Simulation summary

crystal	case	theory	remark	result
amorphous Al₂O₃ film surface with an areal OH density of 7.2/nm²	reaction Ru(tmm)(CO)3 → Ru(tmm)(CO)2* + CO (Ru(tmm)(CO)3 = tricarbonyl(trimethylenemethane)ruthenium) at a full inhibitor layer of butylphosphonic acid (bound by BuPO3H2 + OH* → PC4H10O3* + H2O; 5.4 per nm²), less one molecule per cell,, surface cell area 1.11 nm², p = 10 Pa	transition-state theory on optB88-vdW//r2SCAN+rVV10	not checked against measurements; a structure isn't fully relaxed; from a constrained structure, not a true saddle; one patch of a glass that a learned potential made; other bonds change too; the final products' energy is unknown; the reference layer relaxed to a lower form; the slab has a lower form; with estimated vibrations	lg(r_net / s⁻¹) per site, competing pathways excluded, T = 150 °C -68.0; lg(r_net / s⁻¹) per site, competing pathways excluded, T = 250 °C -55.0; lg(r_net / s⁻¹) per site, competing pathways excluded, T = 350 °C -46.2
bare Ru(0001)	reaction Hf(MeCp)2Me(OMe) → Hf(MeCp)2(OMe)* + Me* (Hf(MeCp)2Me(OMe) = methoxo(methyl)bis(methylcyclopentadienyl)hafnium) at a full inhibitor layer of acetylacetone (enol) (bound by Hacac → C5H7O2* + ½ H2; 2.5 per nm²), 1.57 nm² cell, gas at 10 Pa	transition-state theory on r2SCAN+rVV10	not checked against measurements; from a constrained structure, not a true saddle; the product can fall back, so it assumes a further step that takes 1 s; with estimated vibrations	lg(r_net / s⁻¹) per site, competing pathways excluded, T = 150 °C -8.9; lg(r_net / s⁻¹) per site, competing pathways excluded, T = 250 °C -10.6; lg(r_net / s⁻¹) per site, competing pathways excluded, T = 350 °C -11.7
amorphous HfO₂ film surface with an areal OH density of 6.7/nm²	reaction O-H* + HfCp2Cl2 → O-Hf(C5H5)Cl2* + CpH (HfCp2Cl2 = dichlorobis(cyclopentadienyl)hafnium) at a full inhibitor layer of acetylacetone (enol) (bound by Hacac + OH* → C5H7O2* + H2O; 3.3 per nm²), surface cell area 1.19 nm², p = 10 Pa	transition-state theory on ωB97M-V//r2SCAN+rVV10	not checked against measurements; from a constrained structure, not a true saddle; one patch of a glass that a learned potential made; the final products' energy is unknown; with estimated vibrations	lg(r_net / s⁻¹) per site, competing pathways excluded, T = 150 °C -41.8; lg(r_net / s⁻¹) per site, competing pathways excluded, T = 250 °C -34.2; lg(r_net / s⁻¹) per site, competing pathways excluded, T = 350 °C -29.1
amorphous SiO2 with 4.1 OH per nm², carrying the product of O-H* + Ru(EtCp)(dmpd) → O-Ru(EtCp)* + Hdmpd	reaction Ru(EtCp)* + H2 → RuH(EtCp)* + H* (with that H on an atom that held the fragment), surface cell area 1.45 nm², p = 10 Pa	transition-state theory on r2SCAN+rVV10	not checked against measurements; one patch of a glass that a learned potential made; the precursor's own reaction is doubtful; the product can fall back, so it assumes a further step that takes 1 s; the product is barely a minimum; the reference surface isn't in its lowest form; the reference surface relaxed to a lower form; the slab has a lower form	lg(r_net / s⁻¹) per site, competing pathways excluded, T = 150 °C -16.5; lg(r_net / s⁻¹) per site, competing pathways excluded, T = 250 °C -15.4; lg(r_net / s⁻¹) per site, competing pathways excluded, T = 350 °C -14.6; lg(r_net / s⁻¹) per site, competing pathways excluded, T = 450 °C -14.1
bare W(110)	reaction [C5H4N]* + Hf(NEtMe)4 → NEtMe* + [C5H4N]Hf(NEtMe)3* (Hf(NEtMe)4 = tetrakis(ethylmethylamido)hafnium) at a full inhibitor layer of pyridine (bound by pyridine → C5H4N* + ½ H2; 4.7 per nm²), 1.48 nm² cell, gas at 10 Pa	transition-state theory on rev-vdW-DF2//r2SCAN+rVV10	not checked against measurements; a structure isn't fully relaxed; from a constrained structure, not a true saddle; the final products' energy is unknown; with estimated vibrations	lg(r_net / s⁻¹) per site, competing pathways excluded, T = 150 °C -76.6; lg(r_net / s⁻¹) per site, competing pathways excluded, T = 250 °C -63.4; lg(r_net / s⁻¹) per site, competing pathways excluded, T = 350 °C -54.3
a-Si₃N₄ with 4.3 NH₂/nm² and 4.3 NH/nm²	reaction Ru(chd)(CO)3 → Ru(chd)(CO)2* + CO (Ru(chd)(CO)3 = tricarbonyl(1,3-cyclohexadiene)ruthenium) at a full inhibitor layer of butanal (bound by butanal → C4H8O*; 0.9 per nm²), surface cell area 1.16 nm², p = 10 Pa	transition-state theory on HSE06-D3(BJ)//r2SCAN+rVV10	not checked against measurements; an unconfirmed saddle; its edge-sharing tetrahedra may be unusually reactive; one patch of a glass that a learned potential made; the slab has a lower form; with estimated vibrations	lg(r_net / s⁻¹) per site, competing pathways excluded, T = 150 °C -11.4; lg(r_net / s⁻¹) per site, competing pathways excluded, T = 250 °C -9.5; lg(r_net / s⁻¹) per site, competing pathways excluded, T = 350 °C -8.1
TiN(111) with a full monolayer of O at the next-layer N lattice sites and 1/3 ML H bonded to O	reaction H2 → H* + H*, surface cell area 0.93 nm², p = 10 Pa	transition-state theory on optB88-vdW//r2SCAN+rVV10	r2SCAN+rVV10 missed its lab check on barriers; the product can fall back, so it assumes a further step that takes 1 s; with estimated vibrations	lg(r_net / s⁻¹) per site, competing pathways excluded, T = 150 °C -29.1; lg(r_net / s⁻¹) per site, competing pathways excluded, T = 250 °C -23.0; lg(r_net / s⁻¹) per site, competing pathways excluded, T = 350 °C -20.7; lg(r_net / s⁻¹) per site, competing pathways excluded, T = 450 °C -19.2